Simulation summary

Al/Cu-terminated η2-CuAl(001) slab (axes b < c < a) with adsorbed OH, surface cell area 1.23 nm² | rev-vdW-DF2 (remark: not checked against measurements; the surface itself rearranges) | average formation energy per adsorbed species at 4.1 per square nanometre, relative to H2O and H2 in the gas phase: -1.54 eV | average formation energy per adsorbed species at 6.5 per square nanometre, relative to H2O and H2 in the gas phase: -1.52 eV
adlayer of dmap on Al/Cu-terminated θ-CuAl2(101), 1.41 nm² cell, dmap: 1-dimethylamino-2-propoxide | RPBE//rev-vdW-DF2 (remark: not checked against measurements; the surface itself rearranges; at best metastable in rev-vdW-DF2; lies above a mixture of thinner and denser layers in rev-vdW-DF2) | E_form per adsorbate (average), coverage 2.8 nm⁻², gas-phase references CH4, H2O, NH3 and H2: 5.84 eV